First-principles data

Q: What does r2SCAN give for C3 Cr2 Mo2 (space group C2/m, no. 12) (-0.75% strain applied along the [010] axis)?
A: The electronic DOS in a window of about ±0.2 eV centered on the Fermi energy is 0.641 states/eV per atom, the E_strain is 0.615 meV/atom and the longitudinal stress in uniaxial tension (+) or compression (−) is -2.666 GPa.

Q: What does PBEsol give for Ba1 Ni2 Ru3 (space group P6/mmm, no. 191)?
A: The electronic DOS in a window of about ±0.2 eV centered on the Fermi energy is 1.532 states/eV per atom, the G_Hill is 33.58 GPa, the Young's modulus E in the Hill approximation is 94.31 GPa, the C11 is 191.6 GPa, the C12 is 165.7 GPa and the C13 is 126.8 GPa.

Q: What does PBEsol give for Ag2 Bi3 In1 (space group Amm2, no. 38) (biaxially strained by +1% in the (001) plane)?
A: The electronic DOS in a window of about ±0.2 eV centered on the Fermi energy is 0.424 states/eV per atom, the E_strain is 1.007 meV/atom and the average in-plane stress (tensile positive) is 0.637 GPa.

Q: What does TM give for Heusler TiRu2Al (space group Fm-3m, no. 225)?
A: The electronic DOS in a window of about ±0.2 eV centered on the Fermi energy is 0.918 states/eV per atom and the average electron speed at the Fermi level is 3.316 10⁵ m/s.